Calculations on AlMe3 adsorbed on α-quartz SiO2(0001) with 9.7 F per nm² (undissociated, 0.70 molecules/nm²) with r2SCAN+rVV10 (remark: at best metastable, as a reacted form is lower in r2SCAN+rVV10) yield a deformation energy of the substrate of 0.05 eV, an adsorbate distortion energy of 0.03 eV, an adsorbate-surface interaction energy E_int at the adsorbed geometry of -0.54 eV and an Ec^nl contribution to E_ads of -0.24 eV.
Calculations on the reaction [C5H14NSi]* + Mo(NMe2)4 → NMe2* + [C5H14NSi]Mo(NMe2)3* (Mo(NMe2)4 = tetrakis(dimethylamido)molybdenum) at a full inhibitor layer of (dimethylamino)trimethylsilane (bound by SiMe3(NMe2) → SiC5H14N* + ½ H2; 2.0 per nm²) on clean (110) facet of Mo (1.54 nm² periodic slab, gas held at 10 Pa) with transition-state theory on optB88-vdW//r2SCAN+rVV10 (remark: not checked against measurements; an unconfirmed saddle; with estimated vibrations) yield a log k (base 10, k in s⁻¹) for the surface reaction from the adsorbed state at 250 °C of -9.4.
With ωB97M-V//ωB97X-D3(BJ), we obtain for gaseous RhMe(CO)⁻ (anion of: carbonyl(methyl)rhodium) a ground state multiplicity M of 2.
Calculations on Sn substituting for In at the (111) coherent twin boundary in cubic InP [F-43m] (rotational twin, charge state +1) with PBEsol on rescaled r2SCAN geometries (VASP) (remark: not checked against measurements; uncertain by about 0.005 eV from the potential step across the fault) yield a dopant segregation energy at the site closest to the fault plane, taken from the side of the polar fault with the lower dopant energy, negative values meaning segregation is favored of 0.014 eV and a minimum segregation energy over sites near the planar fault, for the side of the polar fault on which the defect has the lower energy, negative if bound to the fault of -0.002 eV.